Within harmonic transition-state theory on r²SCAN+rVV10//rev-vdW-DF2, H₂O₂(ads) → OOH(ads) + H(ads) on MeCp-covered Ir(111) (1.9 MeCp/nm²) (surface cell area 1.61 nm²) (remark: the same calculation in rev-vdW-DF2 missed its lab check on clean surfaces' barriers; an adsorbed state may be short-lived) is found to have a log10 of the reverse reaction rate per site in s⁻¹ at unit coverages and 300 °C of 6.6.
An O atom (bonded to 2 Ga and 1 Zn; to 2 Ga without the defect; 3.27 Å from the defect) at interstitial H (charge +1; as a hydroxyl; nearest metals Ga at 2.3 Å, Ga at 2.4 Å, Ga at 2.6 Å, Ga at 3.3 Å and Ga at 3.3 Å) in Ga-Zn-O in the amorphous phase (Ga:Zn at. ratio 2:1) was studied in r²SCAN (remark: not checked against measurements; a learned potential made the glass; without the cell's charged background, about 0.2 eV higher per unit of positive charge; with the core hole its sign may differ), where its initial-state O 1s core-level binding energy shift relative to the O average in the defect-free film equals -0.47 eV and its change in the atom's initial-state O 1s binding energy on introducing the defect equals 0.28 eV.
a bilayer of PtSSe (S-Pt-Se from the bottom) on PtSSe (Se-Pt-S from the bottom) sliding from AcB CaB to AcB AbC stacking (stacking listed bottom to top, anions in uppercase) was studied in optB86b-vdW (remark: not checked against measurements), where its lattice constant (fixed at the monolayer value) equals 3.625 Å, its change in the potential step ΔV = V(vacuum above) − V(vacuum below) equals 195.0 mV, its switchable 2D polarisation (half the magnitude of the change in vertical dipole per unit area) equals 0.863 pC/m, its monolayer (1L) 2D stiffness C11 equals 77.1 N/m and its monolayer (1L) 2D stiffness C12 equals 21.2 N/m.
Within ωB97M-V/C-PCM//B3LYP-D4, the Si(SiH₃)₂F-H cluster (silicon model) with its Si-H bond oxidized by H₂O₂ and NH₃ in aqueous solution (3 extra waters included explicitly, relative to the preassociated etchant at 1 M, multistep oxidation path) (remark: this method missed its lab check; probably too high, as this functional overestimates saddles with a long O-O bond) is found to have a free energy of activation ΔG_act (25 °C, max. rise from reactants or any prior minimum) of 69.7 kJ/mol and a log10 of the reaction rate per bond in 1/s from the Eyring equation at 25 °C with the preassociated etchant complex at 1 M of 0.6.
Within r²SCAN+rVV10, polar Pca2₁ orthorhombic Hf₀.₅Zr₀.₅O₂ ((101)-oriented film at +1% epitaxial strain, biaxial, one Hf₁₆Zr₁₆O₆₄ special quasirandom structure, uniform switching through the Pbcm phase, oxygen ions passing through the cation planes) is found to have a transition-state volume per cation of 33.39 Å3 and a calculated band gap (at the transition state) of 4.64 eV.
the second intermediate in the aqueous cleavage of the Ge-O bond of GeF3-OSi(OH)3 (a cluster model of a silicate of Ge) by water (3 further explicit waters, in pure water, associative path; at this point: adduct) was studied in ωB97M-V/SMD//B3LYP-D4, where its Ge–O(leaving group) Wiberg bond index equals 0.62, its intrinsic atomic orbital partial charge on the central germanium atom equals 1.84 e and its intrinsic atomic orbital (IAO) charge of the departing oxygen equals -1.00 e.
Within r²SCAN molecular dynamics, the recoil ejection of Cl from the surface of initially bare amorphous InGaZnO₄, then with 0.9 HCl per nm² added (momentum imparted along the outward normal to the topmost atom, Cl, held to the surface by 2 Cl-Zn bonds, 1.16 nm² surface cell at 0 K) (remark: not checked against measurements; the fragment may still share charge with the slab where its flight was stopped; not converged with the k-mesh; a learned potential made the glass) is found to have a recoil energy at the ejection threshold of 4.74 eV and a ratio of the recoil energy threshold to the removal energy with atoms held fixed of 1.01.
Within rev-vdW-DF2, the elementary step C₆H₆* → CHCHCHCHCHCH* on the Pt(111) surface is found to have a carbon–carbon distance in the transition structure (bond being broken) of 2.07 Å, a magnitude of the TS imaginary frequency with the slab atoms held fixed of 418 cm^-1, a q_ads(TS), net Bader charge of 0.05 e and a ZPE difference between transition state and initial state of -0.10 eV.
Within r²SCAN, B on Al's site next to a vacancy of N in wurtzite AlN (P63mc) (net spin 1 μB at charge +2 and 0 μB at charge +1) (remark: such energies were too low in their lab check) is found to have a vertical emission energy for radiative electron capture at charge state +2 of 2.84 eV and a vertical photoionization energy for hole emission from charge state +2 of 2.06 eV.
Within PBEsol ΔSCF on HSE06 geometries, an O atom (bonded to 2 Si at 1.61 to 1.66 Å with an angle of 145°; 3.4 Å from the defect's centre; 0.5 Å into the amorphous SiO2 from the interface) at a Si dangling bond (backed by two Si and one Ge) (charge 0; spin moment 1 μB; 1.0 Å into the Si0.75Ge0.25 from the interface) in a stack of nitrided SiO₂ on Si₀.₇₅Ge₀.₂₅(110) strained in-plane to match Si (remark: atoms' shifts narrowly missed their lab check; one small model of the interface) is found to have an initial-state O 1s CLS vs. the mean line of the defect-free a-SiO₂ interior of 0.27 eV and a ΔBE(O 1s), final-state component, w.r.t. avg. BE inside defect-free a-SiO₂ of -1.02 eV.
Within rev-vdW-DF2, Al(CH3CH(CH2)CH3)3 adsorbed on Al/Cu-terminated η2-CuAl(001) (axes b < c < a) (remark: a pose with a barely broken bond is lower; some starts fell apart, so it may be short-lived) is found to have a ΔE_ZPE upon adsorption of 0 eV, an adsorbate net charge from Bader charge analysis of -0.28 e, a ΔΦ upon adsorption (1 adsorbate per 1.48 nm²) of -0.22 eV and a highest harmonic vibrational frequency of the adsorbate of 3002 cm^-1.
hydrogen interstitial (H_i) in a-In-Si-Zn-O with In:Si:Zn = 3:1:2 (q = 0, d(H–Zn) = 1.67 Å, d(H–In) = 2.31 Å, d_min(H···O) = 2.50 Å) was studied in r²SCAN (remark: a learned potential made the glass), where its net charge on H by Bader partitioning equals -0.15 e.
Within PBE0-D3(BJ) on r²SCAN+rVV10 geometries, the reaction Ge-Se + NH3 → Ge-NH2 + H-Se of one molecule with one Ge-Se bond in GeSe₂ in the amorphous state (one bond selected for low ETS, r = 2.4 Å, CN(attacked Ge) = 4 Se, CN(leaving Se) = 2 Ge, θ(Ge–Se–Ge) = 79°) (remark: barely checked against measurements; a learned potential made the glass; probably about 0.2 eV too low, to judge by coupled cluster on molecules; a higher saddle may lie on the way) is found to have an energy of the activated complex relative to the free gas and the bare glass of 0.29 eV and an energy barrier relative to the most stable pre-reaction complex at the bond of 0.77 eV.
A surface Hf atom (bonded to 6 O, and to F of the adsorbate; 3.3 Å below the adsorbate-free surface's top heavy atom) beside intact adsorbed CH3F on non-crystalline HfO₂ carrying 6.7 OH per nm² of surface (adsorption density 0.84 nm⁻²) was studied in HSE06 ΔSCF on r²SCAN+rVV10 geometries (remark: its lab check passed, but had no case like this; one small patch, and a learned potential made the glass; its calibration, in a metal, may not carry over; less sure for a transition metal in a compound), where its Hf 4f7/2 core ionization energy (relative to the vacuum level of the surface with no adsorbate, calibrated using one experimental peak) equals 20.84 eV.
SiH₃Cl* → SiH₂Cl* + H* on Ni/Si-terminated NiSi(111) with 1.9 EtCp/nm² preadsorbed (surface cell area 1.54 nm²) was studied in harmonic transition-state theory on r²SCAN+rVV10//rev-vdW-DF2 (remark: the same calculation in rev-vdW-DF2 missed its lab check on clean surfaces' barriers; no saddle, as the path falls straight to the products), where its log10 of the reverse reaction rate per site in s⁻¹ at unit coverages and 300 °C equals 0.8 and its log10 γ (reaction probability per gas-phase collision with the surface, no blocking by the layer, 300 °C) equals -0.1.
The V_Ni–B complex in dinickel silicide (Pnma, orthorhombic) (energetically most favorable Ni site) was studied in r²SCAN (remark: not checked against measurements; includes the vacancy's move to another kind of site), where its base-10 logarithm of the number of vacancies per host atom needed to bind half of the boron atoms at 100 °C equals -10.9, its base-10 logarithm of the number of vacancies per host atom needed to bind half of the boron atoms at 400 °C equals -6.3 and its base-10 logarithm of the number of vacancies per host atom needed to bind half of the boron atoms at 800 °C equals -4.1.
Mg on B's site in h-BN (P63/mmc) (at the measured lattice, charge 0, spin 1/2, about C1 symmetry, nucleus: Mg with 4 N at 1.90 to 2.17 Å, part of the defect, 1.99 Å from the atom with the most spin) was studied in HSE06 (remark: the isotropic part lacks core polarization), where its isotropic hyperfine constant a(²⁵Mg) equals 8.66 MHz and its b(²⁵Mg) = (A∥ − a)/2 equals -0.86 MHz.
Within r²SCAN ΔSCF, a Ga atom (with a share of the trapped electrons; neighbours O at 1.85, 1.87 and 1.96 Å; nearest metal Ga at 2.42 Å; 1.59 Å from the defect) at an O vacancy holding one H (charge -1; as H on metal; the missing O was bonded to 3 Ga; nearest metals Ga at 1.6 Å, Ga at 1.7 Å, Ga at 2.1 Å, Ga at 3.4 Å and Ga at 3.5 Å) in a-In–Ga–Zn–O with cation ratio In:Ga:Zn = 1:4:1 (remark: not checked against measurements; a learned potential made the glass; metals trap two of the electrons, and in HSE06 such forms are almost never as stable as charge +1; without the cell's charged background, about 0.2 eV higher per unit of positive charge) is found to have a Ga 2p core-level binding energy shift relative to the Ga average in the defect-free film of -0.75 eV.
Within r²SCAN, Ga replacing As near the interface between an Al₂O₃ overlayer and cation-terminated In₀.₅Ga₀.₅As(001) (7.9 Å into the In0.5Ga0.5As from interface 2, the lower cation-terminated (001) face of In0.5Ga0.5As against Al2O3, at a site bonded to 2 Ga + 2 In, Fermi level at the VBM of In0.5Ga0.5As, against α-Ga and grey As) (remark: one site in one model; not checked against measurements) is found to have a formation energy for a defect charge of +1 of 2.35 eV, a formation energy for a defect charge of 0 of 2.14 eV, a formation energy for a defect charge of -1 of 2.34 eV and a formation energy for a defect charge of -2 of 2.90 eV.
Within transition-state theory on r²SCAN+rVV10, a single Al adatom on bare rutile TiO2(110) (remark: this method missed its lab check on barriers; the adatom is metastable, as it's lower once it enters or rearranges the surface; may depend on the cell and k-mesh; depends on the slab's thickness) is found to have a single-path hopping rate in the second most favorable direction at 25 °C of 2.4e-23 s⁻¹, a single-path hopping rate in the second most favorable direction at 100 °C of 4.6e-16 s⁻¹, a single-path hopping rate in the second most favorable direction at 250 °C of 9.2e-08 s⁻¹ and a single-path hopping rate in the second most favorable direction at 400 °C of 0.0038 s⁻¹.
An ordered monolayer of the alcohol C8H18O (R-OH → RO* + ½ H2, R = octyl) on pristine Ag(111) (1-molecule cell, 4.63 molecules/nm²) was studied in rev-vdW-DF2, where its n(gauche) for the tail bonds equals 0 per cell, its average number of bonds to the surface equals 3 per molecule and its mean bond length between adsorbate O and surface Ag equals 2.31 Å.
Within CCSD(T)//ωB97X-D3(BJ), the gas-phase oxidative addition Pt(CH3)2(CO)2 + HI → PtH(CH3)2I(CO)2 (remark: the same calculation in ωB97M-V missed its lab check on transition metals' reaction enthalpies; the path may end in a higher isomer of the product) is found to have a ΔH_rxn at 298 K of -30.3 kJ/mol.
Within r²SCAN ΔSCF on r²SCAN+rVV10 geometries, an O atom (in HO2; bonded to O, and to Ti of the surface) of reacted O3 (split into HO2 (with H from the slab, on Ti) and O (on Ti)) on TiN(111) with a full NH adlayer extending the nitrogen sublattice (adsorption density 1.08 nm⁻²) (remark: its lab check passed, but had no case like this; an idealized termination; other products may be lower) is found to have an O 1s core-level binding energy (CLBE, Fermi-level reference, aligned to one measured peak) of 530.98 eV.
Within TASK on r²SCAN+rVV10 geometries, an MFM capacitor at V = 0 (film: Pca21 ZrO₂ (111), both electrodes: Ru (0001)) (6 cation planes thick, hcp Ru strained to fit the film, abrupt single-domain model, polarization counted from cubic fluorite, with 1/2 O added and 1/2 H added for each outermost cation at its top interface, polarized away from the top interface) (remark: not checked against measurements) is found to have an out-of-plane electric field in the film (negative when opposite to the polarization) of -0.8 MV/cm.